Calculated properties

At the LDA level, wurtzite-structure AlN containing 8.33 at.% magnesium and 8.33 at.% hafnium relative to total cations ((0001) film at -3% biaxial strain, one quasi-random Al40Mg4Hf4N48 cell) (remark: the same calculation in r2SCAN+rVV10 missed its lab check) shows an electromechanical coupling kt² of 5.5 %.
According to PBEsol, wurtzite Al0.83Sc0.17N with Gd on 16.7% of the cation sites (stress-free, one quasi-random Al32Sc8Gd8N48 cell) (remark: the same calculation in r2SCAN+rVV10 missed its lab check) has an electromechanical coupling kt² of 15.8 %.
At the PBEsol level, wurtzite Al0.67Sc0.33N with Si on 2.08% of the cation sites and C on 2.08% of the anion sites (stress-free, one quasi-random Al31Sc16SiCN47 cell) (remark: the same calculation in r2SCAN+rVV10 missed its lab check) shows an electromechanical coupling kt² of 23.8 %.
At the r²SCAN+rVV10 level, wurtzite-type Al₀.₇₅Sc₀.₂₅N with yttrium substituted on 16.7% of the cation sites (stress-free, one quasi-random Al28Sc12Y8N48 cell) (remark: this method missed its lab check) shows an electromechanical coupling kt² of 20.7 %.
According to r²SCAN, wurtzite Zn₀.₆₇Mg₀.₃₃O with 4.17% uncompensated vacancies on the oxygen sublattice (stress-free, one quasi-random Zn32Mg16O46 cell) (remark: not checked against measurements) has an electromechanical coupling kt² of 11.3 %.
According to LDA, wurtzite-structure AlN containing 8.33 at.% zinc and 8.33 at.% titanium relative to total cations (stress-free, one quasi-random Al40Zn4Ti4N48 cell) (remark: the same calculation in r2SCAN+rVV10 missed its lab check) has an electromechanical coupling kt² of 9.8 %.
According to LDA, wurtzite Ga0.75Sc0.25N with Gd on 2.08% of the cation sites (stress-free, one quasi-random Ga35Sc12GdN48 cell) (remark: not checked against measurements) has an electromechanical coupling kt² of 8.3 %.
According to r²SCAN+rVV10, wurtzite-type Al₀.₇₅Sc₀.₂₅N with boron substituted on 4.17% of the cation sites (stress-free, one quasi-random Al34Sc12B2N48 cell) (remark: this method missed its lab check) has an electromechanical coupling kt² of 15.0 %.
At the HSE06 level, wurtzite Al0.83Sc0.17N with Lu on 12.5% of the cation sites (stress-free, one quasi-random Al34Sc8Lu6N48 cell) (remark: the same calculation in r2SCAN+rVV10 missed its lab check) shows an electromechanical coupling kt² of 17.8 %.
At the PBEsol level, wurtzite AlN with Y on 16.7% of the cation sites ((0001) film at -1% biaxial strain, one quasi-random Al40Y8N48 cell) (remark: the same calculation in r2SCAN+rVV10 missed its lab check) shows an electromechanical coupling kt² of 8.7 %.
According to LDA, wurtzite-type AlN with scandium substituted on 41.7% of the cation sites ((0001) film at +2% biaxial strain, one quasi-random Al28Sc20N48 cell) (remark: the same calculation in r2SCAN+rVV10 missed its lab check; functionals disagree widely) has an electromechanical coupling kt² of 59.0 %.
At the r²SCAN+rVV10 level, wurtzite GaN with B on 20.8% of the cation sites (stress-free, one quasi-random Ga38B10N48 cell) (remark: not checked against measurements; functionals disagree widely) shows an electromechanical coupling kt² of 0.0 %.
According to LDA, wurtzite Al₀.₇₅Sc₀.₂₅N:O with 6.25% anion-site substitution and 2.08% of cation sites vacant for charge compensation ((0001) film at +2% biaxial strain, one quasi-random Al35Sc12N45O3 cell) (remark: the same calculation in r2SCAN+rVV10 missed its lab check) has an electromechanical coupling kt² of 28.2 %.
According to r²SCAN, wurtzite-structure GaN containing 16.7 at.% calcium and 16.7 at.% hafnium relative to total cations ((0001) film at -2% biaxial strain, one quasi-random Ga32Ca8Hf8N48 cell) (remark: not checked against measurements) has an electromechanical coupling kt² of 2.1 %.
According to r²SCAN+rVV10, wurtzite-type GaN with boron substituted on 16.7% of the cation sites ((0001) film at -3% biaxial strain, one quasi-random Ga40B8N48 cell) (remark: not checked against measurements) has an electromechanical coupling kt² of 0.1 %.
According to PBEsol, wurtzite AlN with Si on 6.25% of the cation sites and compensating vacancies on 2.08% of the cation sites ((0001) film at -3% biaxial strain, one quasi-random Al44Si3N48 cell) (remark: the same calculation in r2SCAN+rVV10 missed its lab check) has an electromechanical coupling kt² of 3.2 %.
According to r²SCAN+rVV10, wurtzite-phase AlN in which 12.5% of the cations are replaced by magnesium and 12.5% by hafnium, with the substituents filling neighboring basal cation layers one by one (stress-free, Al36Mg6Hf6N48 cell) (remark: this method missed its lab check) has an electromechanical coupling kt² of 5.9 %.
According to r²SCAN+rVV10, wurtzite-type AlN with gadolinium substituted on 33.3% of the cation sites ((0001) film at -3% biaxial strain, one quasi-random Al32Gd16N48 cell) (remark: this method missed its lab check) has an electromechanical coupling kt² of 3.1 %.
According to r²SCAN, wurtzite Al0.75Sc0.25N with Hf on 6.25% of the cation sites and compensating vacancies on 2.08% of the cation sites ((0001) film at -3% biaxial strain, one quasi-random Al32Sc12Hf3N48 cell) (remark: the same calculation in r2SCAN+rVV10 missed its lab check) has an electromechanical coupling kt² of 8.9 %.
According to PBEsol, wurtzite AlN with Zn on 25% of the cation sites and Ge on 25% of the cation sites (stress-free, one quasi-random Al24Zn12Ge12N48 cell) (remark: the same calculation in r2SCAN+rVV10 missed its lab check) has an electromechanical coupling kt² of 2.7 %.
At the r²SCAN+rVV10 level, wurtzite-structure AlN containing 8.33 at.% lithium and 16.7 at.% hafnium relative to total cations (stress-free, one quasi-random Al36Hf8Li4N48 cell) (remark: this method missed its lab check) shows an electromechanical coupling kt² of 18.9 %.
At the PBEsol level, wurtzite-structure AlN containing 12.5 at.% beryllium and 12.5 at.% silicon relative to total cations (stress-free, one quasi-random Al36Be6Si6N48 cell) (remark: the same calculation in r2SCAN+rVV10 missed its lab check) shows an electromechanical coupling kt² of 5.7 %.
According to HSE06, wurtzite-structure GaN containing 25 at.% calcium and 25 at.% hafnium relative to total cations (stress-free, one quasi-random Ga24Ca12Hf12N48 cell) (remark: not checked against measurements) has an electromechanical coupling kt² of 15.1 %.
At the r²SCAN level, wurtzite-type Al₀.₈₃Sc₀.₁₇N with lutetium substituted on 4.17% of the cation sites (stress-free, one quasi-random Al38Sc8Lu2N48 cell) (remark: the same calculation in r2SCAN+rVV10 missed its lab check) shows an electromechanical coupling kt² of 11.8 %.
According to r²SCAN, wurtzite-type GaN with lanthanum substituted on 16.7% of the cation sites ((0001) film at 0% biaxial strain, one quasi-random Ga40La8N48 cell) (remark: not checked against measurements) has an electromechanical coupling kt² of 1.9 %.
According to HSE06, wurtzite-structure GaN containing 25 at.% magnesium and 25 at.% hafnium relative to total cations (stress-free, one quasi-random Ga24Mg12Hf12N48 cell) (remark: not checked against measurements) has an electromechanical coupling kt² of 23.1 %.
At the LDA level, wurtzite-type Al₀.₇₅Sc₀.₂₅N with lanthanum substituted on 8.33% of the cation sites ((0001) film at -3% biaxial strain, one quasi-random Al32Sc12La4N48 cell) (remark: the same calculation in r2SCAN+rVV10 missed its lab check) shows an electromechanical coupling kt² of 10.3 %.
At the r²SCAN level, wurtzite-type GaN with indium substituted on 41.7% of the cation sites (stress-free, one quasi-random Ga28In20N48 cell) (remark: not checked against measurements) shows an electromechanical coupling kt² of 2.6 %.
At the PBEsol level, wurtzite Al0.75Sc0.25N with Ca on 2.08% of the cation sites and Zr on 2.08% of the cation sites (stress-free, one quasi-random Al34Sc12ZrCaN48 cell) (remark: the same calculation in r2SCAN+rVV10 missed its lab check) shows an electromechanical coupling kt² of 17.8 %.
At the PBEsol level, wurtzite-structure AlN containing 25 at.% magnesium and 12.5 at.% tantalum relative to total cations (stress-free, one quasi-random Al30Mg12Ta6N48 cell) (remark: the same calculation in r2SCAN+rVV10 missed its lab check) shows an electromechanical coupling kt² of 17.1 %.
According to LDA, Hf-doped wurtzite AlN with Hf on 6.25% of cation sites and charge-compensating vacancies on 2.08% of cation sites ((0001) film at +1% biaxial strain, one quasi-random Al44Hf3N48 cell) (remark: the same calculation in r2SCAN+rVV10 missed its lab check) has an electromechanical coupling kt² of 14.7 %.
At the LDA level, wurtzite-type GaN with lanthanum substituted on 8.33% of the cation sites ((0001) film at -1% biaxial strain, one quasi-random Ga44La4N48 cell) (remark: not checked against measurements) shows an electromechanical coupling kt² of 1.9 %.